Computed values

According to r2SCAN, Er3InO in Pm-3m has a formation energy from the elements of -1.8 eV/atom. According to r2SCAN, Zn3Al in C2/m (+2% biaxial strain in the (010) plane, other dimensions held) has an average distance from each atom to its closest neighbor of 2.686 Å, a shortest bond length from Zn to its first coordination sphere of 2.681 Å and a distance from zinc to the furthest atom in its first coordination sphere of 2.917 Å. At the PBEsol level, C₂Hf₃N₂Zr in P4/mmm, #123 shows a formation energy from the elements of -1.5 eV/atom. At the PBEsol level, Cs₂F₆Ti in Fm-3m, #225 shows a photon energy at which the absorption coefficient reaches 10 μm⁻¹ of 5.296 eV, a R(589 nm) of 5.883 %, an index of refraction n for 589 nm light of 1.640, an absorption index k at 589 nm of 0.000, an index of refraction n for 193 nm light of 1.518 and an absorption index k at 193 nm of 0.345.